Calculated properties

rhombohedral YGaN2 (R-3m), lattice parameters set to YInN2 values; GGA-PBEsol (remark: doubtful); ⟨ε∞⟩: 10.29; directionally averaged long-wavelength refractive index: 3.208
tetragonal SiTeH2 (P4/mmm); GGA-PBE; lattice parameter a: 3.419 Å; c: 5.471 Å; crystal density: 4.095 g/cm³; mean distance to the closest neighbouring atom: 1.966 Å